DFT results

* SiH3N(CH3)2* → N(CH3)2* + SiH3* step on Si-terminated tetragonal-phase WSi2(112) at a CH3 pre-coverage of 4.8 nm⁻², periodic surface cell of 1.24 square nanometres: RPBE//rev-vdW-DF2 (remark: the layer rearranges into a higher form than its reference, and a lower one may exist; the reactant is unbound in this method, so this means little) Ea from the adsorbed reactant 2.33 eV
* CHCHCHCHC* → CHCCHCHC* + H* on η2-CuAl(001) (Al/Cu-terminated, axis convention b < c < a): RPBE//rev-vdW-DF2 Ea from the adsorbed reactant 1.60 eV
* the reaction BH3* → BH2* + H* on Rh(211) precovered with 5.6 Cl per nm², 1.07 nm² cell: RPBE//rev-vdW-DF2 (remark: the top lies below the separated reactants or products) Ea from the adsorbed reactant -0.11 eV, ETS − E(separately adsorbed products) 0.39 eV, transition-state destabilization relative to the clean surface, both energies referenced to the gas (positive = less stable) 0.99 eV
* *SiFI2 → *SiFI + *I on the Si/Ti-terminated Ti5Si3(0001) facet: rev-vdW-DF2 (remark: this method missed its lab check; the program warned about an electronic state; the barrier may be far too high, as the path may not begin at the reactant's lowest pose) Ea from the adsorbed reactant 0.63 eV
* *HCOOH → *CHOH + *O on PF3*-precovered Ru(0001), 2.9 PF3* nm⁻², periodic surface cell of 1.02 square nanometres: RPBE//rev-vdW-DF2 Ea from the adsorbed reactant 1.10 eV, transition-state destabilization relative to the clean surface, both energies referenced to the gas (positive = less stable) 0.18 eV
* *SiI2 → *SiI + *I on the Co/Si-terminated CoSi2(110) facet: rev-vdW-DF2 (remark: this method missed its lab check; an adsorbate has partly split) Ea from the adsorbed reactant 0.27 eV
* Al(CH3)2Cl* dissociation into Al(CH3)2* and Cl* on Al-terminated RuAl(100) with 16.7 preadsorbed O atoms per nm², periodic surface cell of 1.07 square nanometres: rev-vdW-DF2 (remark: this method missed its lab check on clean surfaces' barriers; the surface itself rearranges; the layer rearranges into a lower form than its reference; it may split as it lands; the layer has a lower arrangement that the search missed; counts from the reactant's rearranged layer) Ea from the adsorbed reactant 0.24 eV
* the reaction Mo((CH3)3CN)2(N(CH3)2)2* → Mo((CH3)3CN)2(N(CH3)2)* + N(CH3)2* on Mo(110) precovered with 9.1 CO per nm², 1.75 nm² cell: optB88-vdW//rev-vdW-DF2 (remark: the same calculation in rev-vdW-DF2 missed its lab check on clean surfaces' barriers) Ea from the adsorbed reactant 0.02 eV